DFT results

formula & symmetry & case & functional & remark & result \\
\hline
Sn4Ge3C & P-43m, #215 & - & GGA-PBEsol & - & ΔEf 0.35 eV per atom \\
Pd3AgZn & C2/m, #12 & substitutional gold impurity at the silver site, 1 out of 6 & GGA-PBEsol & - & density of states within about 0.4 eV of the Fermi energy 0.501 states/eV per atom \\
YScN2 & Pmmm & - & GGA-PBEsol & - & atomic volume 12.8 Å3/atom \\
cubic GaP & - & substitutional boron impurity at the gallium site, 1 out of 27 & vdW-DF-C09 & doubtful: it includes the strain energy of another functional's geometry & ΔE_sub 1.00 eV \\
ZnInSn & F-43m, #216 & (110) slab, film 18.6 angstroms in thickness & SCAN+rVV10 & - & density of states within about 0.2 eV of the Fermi energy 0.438 states/eV per atom \\
YMnAu4 & - & film, in (110) orientation,, ~8 Å thick, outermost Au replaced by Pd & GGA-PBEsol & - & vacuum work function 4.00 eV \\
LaIrSn3 & I4mm, #107 & (100) slab, film 7.1 angstroms in thickness & optB88-vdW & doubtful: it includes the strain energy of another functional's geometry & surface energy γ 0.75 J/m^2 \\
ordered In0.625Al0.375As & Pm, #6 & neutral vacant indium site (site 5 of 5), 32 atoms per supercell, pure elements as reference & PET-OMAD-S+D3(BJ) (machine-learned potential) & - & defect formation energy 3.00 eV \\